disilicon dinitride oxide (Si2N2O) (space group Cmc2_1), complex of a N antisite on the O site and C on the N site, charge +1, spin 1/2, about C1 symmetry, nucleus: Si with 1 O at 1.61 Å, 2 N at 1.72 to 1.73 Å and 1 C at 1.89 Å, 2.93 Å from the atom with the most spin
functional: PBEsol on HSE06 geometries
spin density integrated over the atom's Voronoi cell: 0.032 electrons

reaction ScCp2Cl* → Sc(cyclo[CCHCHCHCH])CpCl* + H* on Al/Sc-terminated Al3Sc(111) precovered with 6.9 Cl per nm², 2.03 nm² cell
functional: harmonic transition-state theory on rev-vdW-DF2
remark: this method missed its lab check on clean surfaces' barriers; any barrier to entering the layer is left out; may be too fast, as any rise to the separated fragments isn't counted
log10 γ (reaction probability per gas-phase collision with the surface, no blocking by the layer, 300 °C): -5.1

interstitial O in amorphous In-Ga-Zn oxide (In:Ga:Zn = 2:3:1)
functional: HSE06
remark: a learned potential made the glass; not checked against measurements, and a related check on crystals missed
standard deviation of the ε(0/-2) transition level across defect sites: 0.21 eV
standard deviation over sites of the (0/-2) transition level above the valence band maximum: 0.22 eV

a-SiO2 terminated by OSi(CH3)3 (2.1 nm⁻²) and OH (2.1 nm⁻²), C atom (in C4H8O; bonded to H, O and C, and to C of the surface) of reacted butanal (turned into C5H11O (with CH3 from the slab, on Si)), coverage 0.69 per nm²
functional: HSE06 ΔSCF on r2SCAN+rVV10 geometries
remark: its lab check passed, but had no case like this; one small patch, and a learned potential made the glass; the surface is metastable, as it has a lower form; other products may be lower
C 1s BE (vs. E_vac of the adsorbate-free surface, one-point calibration to experiment): 291.26 eV

2H-tungsten(IV) selenide, complex of P on the Se site and O on the Se site, 2H polytype, at the measured lattice, charge -1, C3v symmetry, local vibrational mode: the 3rd highest of 5
functional: r2SCAN
harmonic frequency: 403 cm-1
harmonic vibrational frequency with ¹⁸O substituted for ¹⁶O at the defect O atom: 401 cm-1

OH⁻-mediated Si–O bond scission in aqueous Si(OH)3-OTi(OH)3 (a molecular model of titanium silicate), 3 further explicit waters, etchant at 1 mol/L, associative path
functional: r2SCAN-D4/SMD//B3LYP-D4
remark: this method missed its lab check; includes the metal's uptake of water; the metal may hold too few waters; forms with a further bridge, which can be much lower, were left out
free energy of TS1 (Si–O formation with H transfer) relative to the isolated reactants at 25 °C: -3.2 kJ/mol

amorphous 5:1:6 indium-gallium-zinc oxide, Zn atom (with a share of the trapped electrons; neighbours O at 1.98, 2.00 and 2.00 Å; nearest metal Zn at 2.58 Å; 1.64 Å from the defect) at an O vacancy (charge 0; the missing O was bonded to 4 Zn; nearest metals Zn at 1.6 Å, Zn at 1.6 Å, Zn at 1.7 Å, Zn at 2.1 Å and Ga at 3.5 Å)
functional: r2SCAN
remark: a learned potential made the glass
excess s-electron population in the atomic sphere over that of the same atom in the absence of the defect: 0.06

bilayer of GaSe-type GaInS2 (S-In-Ga-S from the bottom) on GaSe in AbbA BaaB stacking, sites lettered from the bottom, anions in capitals, strained to a common lattice
functional: HSE06 on r2SCAN+rVV10 geometries
remark: not checked against measurements
E_VBM relative to the top-surface vacuum level, at k = Γ + 0.17(K − Γ): -5.869 eV
layer 1 character of the valence-band maximum (bottom layer = 1): 85 %
layer 2 character of the valence-band maximum (bottom layer = 1): 15 %
conduction band minimum at Γ relative to the top vacuum level: -3.890 eV
layer 1 character of the conduction-band minimum (bottom layer = 1): 5 %
layer 2 character of the conduction-band minimum (bottom layer = 1): 95 %